At the vdW-DF-C09 level, monoclinic AgIn [C2/m, no. 12] shows a volume of 20.4 Å³/atom. At the DFT (PBEsol) level, the chalcopyrite AgInSe2 (110) surface [I-42d, no. 122] (slab thickness = 13.1 Å) (remark: doubtful: it includes the strain energy of another functional's geometry) shows a surface energy of 0.37 J/m2. At the HSE03 level, monoclinic ordered Ge0.25Si0.75 [P2/m, no. 10] shows a theoretical band gap of 0.66 eV. At the AM05 level, the (0001) facet of quartz (SiO2) [P3_121, no. 152] (slab thickness = 10.9 Å) shows an ionization energy of 8.43 eV. Experiment gives SiO2 (amorphous) an ionisation energy of 9.4 eV. According to DFT (PBE), a 2D sheet of monoclinic TaSnS3Se [Pm, no. 6] (thickness 1 layer) has a density of states within about 0.2 eV of the Fermi level of 0.387 states/eV per atom. According to DFT (PBE), a sheet of MoW2S6 [Cm] (1 layer) has a mean electron effective mass of 0.35 m_e. At the HSE06@PBE level, neutral Mo on the W site in trigonal ordered W0.5Mo0.5S1.5Se0.5 [P3m1, no. 156] (simulation box of 24 atoms) shows a theoretical widest gap near the Fermi level of 1.235 eV and a theoretical gap between filled and empty levels of 1.235 eV. According to mBJ, trigonal Mg2HgS2Se [P3m1, no. 156] has a theoretical widest gap near the Fermi level of 1.657 eV and a theoretical gap between filled and empty levels of 1.657 eV. According to SevenNet-0 (machine-learned potential), orthorhombic MnFePtNi9 [Amm2, no. 38] has a formation energy of -0.04 eV/atom. According to DFT (PBEsol), the trigonal SnSi2Ge3 (11-20) surface [P3m1, no. 156] (4.1 Å layer with hydrogen surface passivation) has an ionization energy of 4.96 eV. According to DFT (PBE), the (010) surface of Ta2O5 [Cmmm] (6.5 Å film) has an ionization energy of 5.57 eV. At the optB88-vdW level, trigonal ordered TaWSe2.5Te1.5 [P3m1, no. 156] (remark: doubtful) shows a density of states within about 0.4 eV of the Fermi level of 0.440 states/eV per atom.